DFT results

Within ωB97M-V//ωB97X-D3(BJ), the gas-phase ion-pair formation e⁻ + ScFCl2 → ScFCl⁺ + Cl⁻ + e⁻ (remark: not checked against measurements) is found to have a thermochemical threshold energy at 0 K of 8.68 eV. dissociative electron attachment to gas-phase TaCl2I yielding I⁻ and TaCl2 was studied in B2GP-PLYP-D3(BJ)//ωB97X-D3(BJ) (remark: not checked against measurements; a ground state's spin is unsure), where its thermochemical threshold energy at 0 K equals 0.52 eV. the gas-phase dissociative ionization e⁻ + SiF3(OSiMe3) → SiF3⁺ + OSiMe3 + 2 e⁻ was studied in B2GP-PLYP-D3(BJ)//ωB97X-D3(BJ) (remark: not checked against measurements), where its thermochemical threshold energy at 0 K equals 15.42 eV. the gas-phase dissociative electron attachment e⁻ + Ru(C2Me2)(CO)3 → Ru(CO)3⁻ + MeC≡CMe (C2Me2: 2-butyne) was studied in PBE0-D3(BJ)//ωB97X-D3(BJ) (remark: not checked against measurements), where its thermochemical threshold energy at 0 K equals 0.19 eV. Within ωB97M-V//ωB97X-D3(BJ), the PH3⁺ + HfCl4 + 2e⁻ fragmentation channel of gas-phase HfCl4(PH3) under electron impact (remark: not checked against measurements) is found to have a thermochemical threshold energy at 0 K of 10.22 eV. Within CCSD(T)//ωB97X-D3(BJ), dissociative electron attachment to gas-phase MnI3 yielding I⁻ and MnI2 (remark: not checked against measurements) is found to have a thermochemical threshold energy at 0 K of -2.27 eV. Within r2SCAN-D4//ωB97X-D3(BJ), OH⁻ formation from gaseous SiH2(OH) by electron-induced ion-pair dissociation, leaving SiH2⁺ (remark: not checked against measurements) is found to have a thermochemical threshold energy at 0 K of 11.73 eV. the gas-phase dissociative electron attachment e⁻ + Ni(OH)(Me-amd) → Ni(OH)⁻ + Me-amd (Me-amd: N,N'-dimethylacetamidinato) was studied in B2GP-PLYP-D3(BJ)//ωB97X-D3(BJ) (remark: not checked against measurements; a ground state's spin is unsure), where its thermochemical threshold energy at 0 K equals 3.03 eV. Within r2SCAN-D4//ωB97X-D3(BJ), the gas-phase ion-pair formation e⁻ + SiMe2Br → SiMe2⁺ + Br⁻ + e⁻ (remark: not checked against measurements) is found to have a thermochemical threshold energy at 0 K of 7.61 eV. Within PBE0-D3(BJ)//ωB97X-D3(BJ), the gas-phase ion-pair formation e⁻ + AsH(CF3) → As(CF3)⁺ (rearranged) + H⁻ + e⁻ (remark: not checked against measurements) is found to have a thermochemical threshold energy at 0 K of 10.92 eV. Within PBE0-D3(BJ)//ωB97X-D3(BJ), the gas-phase dissociative ionization e⁻ + InMe2Br → InMeBr + CH3⁺ + 2 e⁻ (remark: not checked against measurements) is found to have a thermochemical threshold energy at 0 K of 12.53 eV. Within B2GP-PLYP-D3(BJ)//ωB97X-D3(BJ), the gas-phase ion-pair formation e⁻ + IrCp(SMe2) → IrCp⁻ + Me2S⁺ + e⁻ (remark: not checked against measurements; a ground state's spin is unsure) is found to have a thermochemical threshold energy at 0 K of 9.84 eV. the NH2⁺ + TeBr + 2e⁻ fragmentation channel of gas-phase TeBr(NH2) under electron impact was studied in r2SCAN-D4//ωB97X-D3(BJ) (remark: not checked against measurements), where its thermochemical threshold energy at 0 K equals 13.25 eV. Within B2GP-PLYP-D3(BJ)//ωB97X-D3(BJ), F⁻ formation via the gas-phase ion-pair process CF + e → F⁻ + C⁺ + e (remark: not checked against measurements) is found to have a thermochemical threshold energy at 0 K of 13.56 eV. the gas-phase dissociative ionization e⁻ + tBuCOOH → (CH3)3CCO + OH⁺ + 2 e⁻ (parent molecule: pivalic acid) was studied in B2GP-PLYP-D3(BJ)//ωB97X-D3(BJ) (remark: this method's mean absolute error is over its lab check's limit), where its thermochemical threshold energy at 0 K equals 17.45 eV. Within r2SCAN-D4//ωB97X-D3(BJ), the Br-loss channel forming SeBr2⁻ in DEA to gaseous SeBr3 (remark: not checked against measurements) is found to have a thermochemical threshold energy at 0 K of -1.54 eV. Within CCSD(T)//ωB97X-D3(BJ), the gas-phase dissociative electron attachment e⁻ + GeH2MeCl → GeH2Me + Cl⁻ (remark: not checked against measurements) is found to have a thermochemical threshold energy at 0 K of 0.71 eV. the gas-phase dissociative ionization e⁻ + TiCl4(PMe3) → TiCl4⁺ + PMe3 + 2 e⁻ was studied in r2SCAN-D4//ωB97X-D3(BJ) (remark: not checked against measurements), where its thermochemical threshold energy at 0 K equals 11.94 eV. the gas-phase dissociative electron attachment e⁻ + CoCl(OH) → CoCl + OH⁻ was studied in ωB97M-V//ωB97X-D3(BJ) (remark: not checked against measurements), where its thermochemical threshold energy at 0 K equals 2.34 eV. Within PBE0-D3(BJ)//ωB97X-D3(BJ), the gas-phase dissociative ionization e⁻ + Fe(CO)4(NCMe) → Fe(CO)3(NCMe) + CO⁺ + 2 e⁻ (NCMe: acetonitrile) (remark: not checked against measurements; the double hybrid and the other functionals disagree) is found to have a thermochemical threshold energy at 0 K of 15.11 eV. the gas-phase ion-pair formation e⁻ + SnMe3(OMe) → SnMe3⁺ + OCH3⁻ + e⁻ was studied in r2SCAN-D4//ωB97X-D3(BJ) (remark: not checked against measurements), where its thermochemical threshold energy at 0 K equals 8.27 eV. Within ωB97M-V//ωB97X-D3(BJ), the gas-phase dissociative electron attachment e⁻ + MgCl(OMe) → MgCl⁻ + OCH3 (remark: not checked against measurements) is found to have a thermochemical threshold energy at 0 K of 2.41 eV. Within ωB97M-V//ωB97X-D3(BJ), the gas-phase dissociative electron attachment e⁻ + BFI2 → BFI + I⁻ (remark: not checked against measurements) is found to have a thermochemical threshold energy at 0 K of 0.46 eV. the gas-phase dissociative ionization e⁻ + Al(SiH3)Cl → Al(SiH3)⁺ + Cl + 2 e⁻ was studied in r2SCAN-D4//ωB97X-D3(BJ) (remark: not checked against measurements), where its thermochemical threshold energy at 0 K equals 11.36 eV.